Computed values

Within r²SCAN+rVV10//rev-vdW-DF2, HCHO(ads) → HCO(ads) + H(ads) on clean Si-terminated ZrSi<sub>2</sub>(021), axes c < a < b (remark: the same calculation in rev-vdW-DF2 missed its lab check) is found to have an activation energy (E<sub>a</sub>) relative to the adsorbed reactant state of 1.26 eV and a TS energy vs. gas-phase reactant of -0.79 eV. Within r²SCAN+rVV10//rev-vdW-DF2, the reaction CH2C(O)O* → CHC(O)O* + H* on Ir(100) (remark: the same calculation in rev-vdW-DF2 missed its lab check) is found to have an activation energy (E<sub>a</sub>) relative to the adsorbed reactant state of 0.57 eV. *AlH(CH<sub>3</sub>)<sub>2</sub> → *Al(CH<sub>3</sub>)<sub>2</sub> + *H on NiAl(100) (Al-terminated) was studied in optB88-vdW//rev-vdW-DF2 (remark: the same calculation in rev-vdW-DF2 missed its lab check), where its activation energy (E<sub>a</sub>) relative to the adsorbed reactant state equals 0.42 eV and its TS energy vs. gas-phase reactant equals -1.72 eV. Within rev-vdW-DF2, MoBr<sub>4</sub>* → MoBr<sub>3</sub>* + Br* on Mo(110) already carrying 10.7 × 10¹⁴ H adatoms/cm² (A = 1.12 nm²) (remark: this method missed its lab check on clean surfaces' barriers; it may split as it lands) is found to have an activation energy (E<sub>a</sub>) relative to the adsorbed reactant state of 0.64 eV. Within RPBE//rev-vdW-DF2, H<sub>2</sub>* → 2 H* on Al-terminated Al<sub>3</sub>Ti(110) at 17.1 Al nm⁻² precoverage (A = 1.4 nm²) (remark: DFT didn't follow the whole path) is found to have an activation energy (E<sub>a</sub>) relative to the adsorbed reactant state of 1.16 eV, a reverse E<sub>a</sub> relative to isolated adsorbed products of 0.84 eV and a TS energy vs. gas-phase reactant of 1.17 eV. the reaction ScCp3* → ScCp2* + (Cp)* on Al/Sc-terminated Al3Sc(111) precovered with 6.9 CH3 per nm² (A = 2.03 nm²) was studied in RPBE//rev-vdW-DF2 (remark: the surface itself rearranges; the layer rearranges into a higher form than its reference, and a lower one may exist; only an estimate, as no saddle converged; the reactant is unbound in this method, so this means little), where its activation energy (E<sub>a</sub>) relative to the adsorbed reactant state equals 1.43 eV. Within RPBE//rev-vdW-DF2, the reaction Ru(cymene)(chd)* → Ru(cyclo[CH2CHCHCHCHCH])(cymene)* + H* on Ru(0001) precovered with 7.5 O per nm² (1.59 nm² cell, chd: 1,3-cyclohexadiene, cymene: p-cymene) (remark: includes a transfer of charge that depends on the cell, and is probably overstated) is found to have an activation energy (E<sub>a</sub>) relative to the adsorbed reactant state of 1.34 eV. Within rev-vdW-DF2, the reaction cyclo[CH(SiCl<sub>2</sub>)CHCHCHCH]* → cyclo[CH(SiCl)CHCHCHCH]* + Cl* on Si-terminated C49-TiSi<sub>2</sub>(021) (axes a < c < b) (remark: this method missed its lab check) is found to have an activation energy (E<sub>a</sub>) relative to the adsorbed reactant state of 0.26 eV. Within r²SCAN+rVV10//rev-vdW-DF2, Rh(C<sub>2</sub>H<sub>4</sub>)* → Rh* + C<sub>2</sub>H<sub>4</sub>* on the Rh(100) surface (remark: the same calculation in rev-vdW-DF2 missed its lab check; an earlier saddle may be higher) is found to have an activation energy (E<sub>a</sub>) relative to the adsorbed reactant state of 0.32 eV. Within optB88-vdW//rev-vdW-DF2, the loss of one H atom from adsorbed CH<sub>3</sub>CCH to the Al/Ru-terminated RuAl(110) surface, leaving CH<sub>3</sub>CC* and H* (remark: the same calculation in rev-vdW-DF2 missed its lab check) is found to have an activation energy (E<sub>a</sub>) relative to the adsorbed reactant state of 1.10 eV and a TS energy vs. gas-phase reactant of -1.81 eV. Within RPBE//rev-vdW-DF2, H<sub>2</sub>* → 2 H* on Al-terminated Al<sub>3</sub>Ta(110) at 17.2 Al nm⁻² precoverage (A = 1.4 nm²) (remark: a stray imaginary mode, so a lower structure may lie near) is found to have an activation energy (E<sub>a</sub>) relative to the adsorbed reactant state of 1.31 eV. Within rev-vdW-DF2, the reaction Si3H8* → SiH3SiH2* + SiH3* on Si-terminated IrSi(011) (axes b < a < c) precovered with 2.5 CH2CHCH2 per nm² (1.57 nm² cell) (remark: this method missed its lab check on clean surfaces' barriers; it may split as it lands; the layer rearranges into a higher form than its reference, and a lower one may exist; the path may rise further; only an estimate, as no saddle converged; further bonds break past the saddle) is found to have an activation energy (E<sub>a</sub>) relative to the adsorbed reactant state of 0.76 eV.